We ran HSE06 on K₂Zr(IO₃)₆ in R3̄ and found that its ε_inf is 3.59, its RI is 1.90, its refractive index anisotropy (Δn) is 0.012, its normal-incidence reflectivity from ε∞ is 0.096 and its electronic polarisability is 48.1 Å³ per formula unit.
We ran r2SCAN on NiGa2 in I4/mmm and found that its ρ (I ∥ a) at room temperature is 8.7 μΩ·cm and its ρc(300 K) is 12 μΩ·cm.